Calculated properties

| Formula | Case | Method | Remark | Result |
|---|---|---|---|---|
| bare Co(0001) | reaction CoCp2 → C10H9Co* + H* (by C-H scission; CoCp2 = bis(cyclopentadienyl)cobalt) at a full inhibitor layer of butanethiol (bound by BuSH → C4H9S* + ½ H2; 6.1 per nm²), less one molecule per cell,, 1.47 nm² cell, gas at 10 Pa | transition-state theory on r2SCAN+rVV10 | not checked against measurements; a higher saddle may lie on the way; an unconfirmed saddle; with estimated vibrations | Arrhenius Ea of the reaction from the adsorbed state at 250 °C 1.23 eV; log10 of the forward prefactor in s⁻¹ at 250 °C, with the adsorbed state as the initial state 11.2; log10 of the rate constant from the adsorbed state in s⁻¹ at 250 °C -0.6; base-10 logarithm of the reverse rate coefficient in s⁻¹ at 250 °C 8.1; log10 of the reaction probability per impingement at T = 250 °C -13.1 |
| O-terminated TiN(111) with 1 ML O on the sites of the next N layer and H on 1/3 of the O atoms | reaction O-H* + Ru(PhEt)(Et-chd) → O-Ru(PhEt)(Et-chd·H)* (Ru(PhEt)(Et-chd) = (1-ethyl-1,4-cyclohexadiene)(ethylbenzene)ruthenium), surface cell area 0.93 nm², p = 10 Pa | transition-state theory on optB88-vdW//r2SCAN+rVV10 | r2SCAN+rVV10 missed its lab check on sticking probabilities; a higher saddle may lie on the way; crowded by its periodic images; the product can fall back, so it assumes a further step that takes 1 s; with estimated vibrations | lg(r_net / s⁻¹) per site, competing pathways excluded, T = 150 °C -11.3; lg(r_net / s⁻¹) per site, competing pathways excluded, T = 250 °C -10.0; lg(r_net / s⁻¹) per site, competing pathways excluded, T = 350 °C -10.9; lg(r_net / s⁻¹) per site, competing pathways excluded, T = 450 °C -11.7 |
| amorphous Si3N4 with 4.3 NH2 and 4.3 NH per nm² | reaction N-H* + Hf(NMe2)4 → N-Hf(NMe2)3* + HNMe2 (Hf(NMe2)4 = tetrakis(dimethylamido)hafnium) at a full inhibitor layer of pinacolborane (bound by HBpin + H* → BC6H12O2* + H2; 1.7 per nm²), less one molecule per cell,, 1.16 nm² cell, gas at 10 Pa | transition-state theory on r2SCAN+rVV10 | not checked against measurements; crowded by its periodic images; its edge-sharing tetrahedra may be unusually reactive; one patch of a glass that a learned potential made; the slab has a lower form; with estimated vibrations | Arrhenius Ea of the reaction from the adsorbed state at 250 °C 0.21 eV; log10 of the forward prefactor in s⁻¹ at 250 °C, with the adsorbed state as the initial state 13.1; log10 of the rate constant from the adsorbed state in s⁻¹ at 250 °C 11.1 |
| amorphous HfO2 with 6.7×10¹⁴ OH/cm² | reaction C2H5S2* + H* → ethanedithiol at a full inhibitor layer of 1,2-ethanedithiol (bound by ethanedithiol + OH* → C2H5S2* + H2O; 3.3 per nm²), supercell area of 1.19 nm² | transition-state theory on rev-vdW-DF2//r2SCAN+rVV10 | r2SCAN+rVV10 missed its lab check on layers' densities and losses; one patch of a glass that a learned potential made; the loss may only thin the layer | lg(r_net / s⁻¹) per site, competing pathways excluded, T = 150 °C 0.7; lg(r_net / s⁻¹) per site, competing pathways excluded, T = 250 °C 4.0; lg(r_net / s⁻¹) per site, competing pathways excluded, T = 350 °C 6.3; lg(r_net / s⁻¹) per site, competing pathways excluded, T = 450 °C 7.8 |
| clean Rh(111) | reaction SiMe3(NMe2) → C5H14NSi* + H* (by C-H scission; SiMe3(NMe2) = (dimethylamino)trimethylsilane), supercell area of 0.99 nm² | r2SCAN+rVV10 | not checked against measurements; r2SCAN+rVV10's magnetism here may be an artefact | energy change from isolated reactants to adsorbed products, surface annealed -1.95 eV |
| Mo(110), with half a layer of O in threefold hollows (2×1) | reaction C4H9S* → C4H9* + S* at a full inhibitor layer of butanethiol (bound by BuSH → C4H9S* + ½ H2; 5.0 per nm²), 1.82 nm² cell | optB88-vdW//r2SCAN+rVV10 | r2SCAN+rVV10 missed its lab check on layers' densities and losses; the products may lie far above their lowest places | reaction energy excluding product desorption 0.47 eV |
| unpassivated (111)-oriented CoSi2 with a terminal Si-Co-Si trilayer | reaction MoCl5 → MoCl4* + Cl* at a full inhibitor layer of butanethiol (bound by BuSH → C4H9S* + H*; 3.6 per nm²), surface cell area 1.10 nm², p = 10 Pa | transition-state theory on r2SCAN+rVV10 | not checked against measurements; a product has no bond to the surface, and might desorb; each molecule is taken to wait as the bound ion; from a constrained structure, not a true saddle; the adsorbed precursor is ionized, so this holds only at about one per cell; the product can fall back, so it assumes a further step that takes 1 s; with estimated vibrations | lg(r_net / s⁻¹) per site, competing pathways excluded, T = 250 °C -2.3; lg(r_net / s⁻¹) per site, competing pathways excluded, T = 400 °C -2.7; lg(r_net / s⁻¹) per site, competing pathways excluded, T = 550 °C -4.6 |
| clean Ru(10-10) | reaction Ru(EtCp)2 → C14H17Ru* + H* (by C-H scission; Ru(EtCp)2 = bis(ethylcyclopentadienyl)ruthenium) at a full inhibitor layer of aniline (bound by aniline → C6H6N* + ½ H2; 3.3 per nm²), less one molecule per cell,, surface cell area 0.92 nm², p = 10 Pa | transition-state theory on rev-vdW-DF2//r2SCAN+rVV10 | not checked against measurements; crowded by its periodic images; its electronic state is in doubt; r2SCAN+rVV10's magnetism here may be an artefact; with estimated vibrations | Arrhenius Ea of the reaction from the adsorbed state at 250 °C 0.17 eV; log10 of the rate constant from the adsorbed state in s⁻¹ at 250 °C 12.0 |
| amorphous Si2N2O with 1.7 NH2, 3.4 OH and 3.4 NH per nm² | reaction O-[C3H9Si]* + Hf(NMe2)4 → O-Hf(NMe2)3* + [C3H9Si]NMe2 (Hf(NMe2)4 = tetrakis(dimethylamido)hafnium) at a full inhibitor layer of (dimethylamino)trimethylsilane (bound by SiMe3(NMe2) + H* → SiC3H9* + C2H7N; 2.5 per nm²), 1.18 nm² cell | r2SCAN+rVV10 | not checked against measurements; its edge-sharing tetrahedra may be unusually reactive; one patch of a glass that a learned potential made; the slab has a lower form | ΔEr for forming the adsorbed products from the non-interacting reactants 1.28 eV; energy of the separated products relative to the separated reactants -0.29 eV |
| clean W(110) | inhibitor layer of (dimethylamino)dimethyl(3,3,3-trifluoropropyl)silane (bound by SiMe2(C2H4CF3)(NMe2) → SiC6H13NF3* + CH3*), supercell area of 1.48 nm² | r2SCAN+rVV10 | this method missed its lab check on layers' densities and losses; this form may be reached only by further steps | incremental reaction energy per molecule from 0 to 0.7 molecules per nm² -3.08 eV |
| H-terminated 4H-SiC(0001) (one H per surface Si atom) | reaction Si-H* + Ru(PhEt)(Et-chd) → Si-Ru(PhEt)(Et-chd·H)* (Ru(PhEt)(Et-chd) = (1-ethyl-1,4-cyclohexadiene)(ethylbenzene)ruthenium), supercell area of 0.98 nm² | r2SCAN+rVV10 | this method missed its lab check on barriers; a lower path may exist; its electronic state is in doubt; on the hexagonally stacked one of this polytype's two terraces; the path was followed in a higher electronic state; the saddle may be that of another motion | apparent activation energy relative to the separated reactants 2.32 eV |
| clean Cu(111) | reaction Si(NCO)4 → Si(NCO)3* + NCO* at a full inhibitor layer of aniline (bound by aniline → C6H6N* + ½ H2; 5.4 per nm²), less one molecule per cell,, surface cell area 1.48 nm², p = 10 Pa | transition-state theory on rev-vdW-DF2//r2SCAN+rVV10 | not checked against measurements; a higher saddle may lie on the way; a surface atom is drawn up, over an unknown barrier; an unconfirmed saddle; the product can fall back, so it assumes a further step that takes 1 s; with estimated vibrations | lg(r_net / s⁻¹) per site, competing pathways excluded, T = 150 °C -35.3; lg(r_net / s⁻¹) per site, competing pathways excluded, T = 250 °C -31.3; lg(r_net / s⁻¹) per site, competing pathways excluded, T = 350 °C -28.6 |
| amorphous Ta2O5 with 4.7×10¹⁴ OH/cm² | reaction MoCp2H2 → MoH(C5H5)2* + H* (MoCp2H2 = bis(cyclopentadienyl)dihydridomolybdenum), supercell area of 1.27 nm² | rev-vdW-DF2//r2SCAN+rVV10 | r2SCAN+rVV10 missed its lab check on barriers; one patch of a glass that a learned potential made; the slab has a lower form | energy barrier with respect to the adsorbed state 1.73 eV; apparent activation energy relative to the separated reactants 0.61 eV |
| rutile SnO2(110), hydroxylated (terminal OH: 4.7 nm⁻², bridging OH: 4.7 nm⁻²) | reaction O-H* + MoO2Cl2 → O-MoO2Cl* + HCl at a full inhibitor layer of (dimethylamino)trimethylsilane (bound by SiMe3(NMe2) + H* → SiC3H9* + C2H7N; 2.3 per nm²), supercell area of 1.29 nm² | optB88-vdW//r2SCAN+rVV10 | not checked against measurements; from a constrained structure, not a true saddle; sensitive to the slab's thickness; the products lie above the transition state | apparent activation energy relative to the separated reactants 0.41 eV; ETS(inhibited) − ETS(uninhibited), each at its best site 0.55 eV |
| clean c-TaN(100), distorted | reaction C4H10O3P* + H2O → BuPO3H2 + OH* at a full inhibitor layer of butylphosphonic acid (bound by BuPO3H2 → PC4H10O3* + ½ H2; 5.2 per nm²), supercell area of 1.54 nm² | r2SCAN+rVV10 | this method missed its lab check on layers' densities and losses; a structure isn't fully relaxed; other bonds change too; the ideal slab's distortion is peculiar to this cell; the reference surface relaxed to a lower form | energy of the separated products relative to the separated reactants 2.60 eV; energy required to desorb the gaseous product 2.66 eV |
| amorphous SiO2 with 4.1×10¹⁴ OH/cm² | reaction O-H* + Ru(tmm)(CO)3 → O-Ru(CO)3(tmm·H)* (Ru(tmm)(CO)3 = tricarbonyl(trimethylenemethane)ruthenium) at a full inhibitor layer of (dimethylamino)dimethyl(octyl)silane (bound by SiMe2(nOct)(NMe2) + H* → SiC10H23* + C2H7N; 2.8 per nm²), surface cell area 1.45 nm², p = 10 Pa | transition-state theory on rev-vdW-DF2//r2SCAN+rVV10 | not checked against measurements; from a constrained structure, not a true saddle; one patch of a glass that a learned potential made; the final products' energy is unknown; the slab has a lower form; with estimated vibrations | lg(r_net / s⁻¹) per site, competing pathways excluded, T = 150 °C -46.3; lg(r_net / s⁻¹) per site, competing pathways excluded, T = 250 °C -37.8; lg(r_net / s⁻¹) per site, competing pathways excluded, T = 350 °C -32.0 |
| clean Pt(111) | reaction [C5H4N]* + MoCl5 → Cl* + [C5H4N]MoCl4* at a full inhibitor layer of pyridine (bound by pyridine → C5H4N* + ½ H2; 4.2 per nm²), supercell area of 1.67 nm² | r2SCAN+rVV10 | not checked against measurements; from a constrained structure, not a true saddle; the adsorbed precursor is ionized, so this holds only at about one per cell | energy barrier with respect to the adsorbed state 1.45 eV |
| Si(100)-(2×1), with one Cl on each dimer atom | reaction SnCl4 → SnCl3* + Cl* (opening one of the surface's Si-Si bonds), 1.18 nm² cell, gas at 10 Pa | transition-state theory on r2SCAN+rVV10 | this method missed its lab check on sticking probabilities; an approximate top, which may be no true saddle; its electronic state is in doubt; the product can fall back, so it assumes a further step that takes 1 s; with estimated vibrations | lg(r_net / s⁻¹) per site, competing pathways excluded, T = 150 °C -27.5; lg(r_net / s⁻¹) per site, competing pathways excluded, T = 250 °C -24.7; lg(r_net / s⁻¹) per site, competing pathways excluded, T = 350 °C -22.8; lg(r_net / s⁻¹) per site, competing pathways excluded, T = 450 °C -21.3 |
| clean Ta(110) | MoCl5 adsorbed on a full inhibitor layer of aniline (bound by aniline → C6H6N* + ½ H2; 2.4 per nm²), less one molecule per cell,, surface cell area 1.23 nm², p = 10 Pa | transition-state theory on optB88-vdW//r2SCAN+rVV10 | not checked against measurements; with estimated vibrations | log10 of the fractional coverage of physisorbed or chemisorbed intact molecules in equilibrium with the gas at 400 °C, not counting reactions 0.0 |
| Ge(100)-(2×1), with one H on each dimer atom | reaction Ge-H* + B2H6 → Ge-B2H5* + H2, 1.28 nm² cell, gas at 10 Pa | transition-state theory on optB88-vdW//r2SCAN+rVV10 | r2SCAN+rVV10 missed its lab check on sticking probabilities; a higher saddle may lie on the way; other bonds change too; the saddle may be that of another motion | Arrhenius Ea of the reaction from the adsorbed state at 250 °C 1.29 eV; log10 of the rate constant from the adsorbed state in s⁻¹ at 250 °C -0.7; base-10 logarithm of the reverse rate coefficient in s⁻¹ at 250 °C -2.4; log10 of the reaction probability per impingement at T = 250 °C -13.4 |
| bare a-Al2O3 | reaction Ru(PhEt)(Et-chd) → Ru(PhEt)* + Et-chd (Ru(PhEt)(Et-chd) = (1-ethyl-1,4-cyclohexadiene)(ethylbenzene)ruthenium), surface cell area 1.11 nm², p = 10 Pa | transition-state theory on ωB97M-V//r2SCAN+rVV10 | r2SCAN+rVV10 missed its lab check on sticking probabilities; a higher saddle may lie on the way; a lower path may exist; crowded by its periodic images; includes a rearrangement of the surface; one patch of a glass that a learned potential made; the saddle may be that of another motion | lg(r_net / s⁻¹) per site, competing pathways excluded, T = 150 °C -6.6; lg(r_net / s⁻¹) per site, competing pathways excluded, T = 250 °C -2.3; lg(r_net / s⁻¹) per site, competing pathways excluded, T = 350 °C 0.5; lg(r_net / s⁻¹) per site, competing pathways excluded, T = 450 °C 1.4 |
| hydroxylated (0001) face of hexagonal wurtzite ZnO with OH in bridging positions at 5.6 groups per nm² | reaction MoCl5 → MoCl4* + Cl* at a full inhibitor layer of aniline (bound by aniline + OH* → C6H6N* + H2O; 4.9 per nm²), less one molecule per cell,, surface cell area 1.44 nm², p = 10 Pa | transition-state theory on optB88-vdW//r2SCAN+rVV10 | not checked against measurements; from a constrained structure, not a true saddle; in the adsorbed product the ligand only bridges to the surface; other bonds change too; the inhibitors move aside, over an unknown barrier; the polar slab has an unscreened field; the top may be a constrained point on the way into the layer; the top of the way in, as none of the reaction's own was located; with estimated vibrations | base-10 logarithm of the reverse rate coefficient in s⁻¹ at 400 °C 9.9 |
| hydroxylated monoclinic ZrO2(-111), with 4.5 bridging OH per nm², carrying the product of O-H* + MoCp2H2 → O-MoH2(C5H5)* + CpH | reaction MoH2(C5H5)* + H2 → MoH3* + CpH, surface cell area 1.33 nm², p = 10 Pa | transition-state theory on ωB97M-V//r2SCAN+rVV10 | not checked against measurements; the saddle covers only part of the step | lg(r_net / s⁻¹) per site, competing pathways excluded, T = 150 °C -12.1; lg(r_net / s⁻¹) per site, competing pathways excluded, T = 250 °C -8.4; lg(r_net / s⁻¹) per site, competing pathways excluded, T = 350 °C -5.9; lg(r_net / s⁻¹) per site, competing pathways excluded, T = 450 °C -4.2 |
| amorphous MoO3 with 4.1 OH per nm² (a model of molybdenum's native oxide), carrying the product of Ru(PhEt)(Et-chd) → Ru(PhEt)* + Et-chd | reaction Ru(PhEt)* + H2 → RuH(PhEt·H)*, supercell area of 1.46 nm² | rev-vdW-DF2//r2SCAN+rVV10 | not checked against measurements; a lower path may exist; an approximate top, which may be no true saddle; one patch of a glass that a learned potential made; the precursor's own reaction is doubtful | apparent activation energy relative to the separated reactants 1.02 eV |